Computed values

[RPBE//rev-vdW-DF2] the reaction SiH2Cl2* → SiH2Cl* + Cl* on Si-terminated C54-TiSi2(111) precovered with 8.8 Si per nm², 1.36 nm² cell (remark: the reactant is unbound in this method, so this means little): activation barrier from the adsorbed reactant = 0.99 eV
[ωB97M-V/SMD//B3LYP-D4 with no outer waters] water-solvated [WOCl(OH)2(H2O)2] complex, distorted octahedron, spin multiplicity 2: HOMO energy = -8.158 eV, LUMO energy (may be a diffuse state) = 0.315 eV, continuum solvation energy = -150.1 kJ/mol, dipole moment = 11.79 D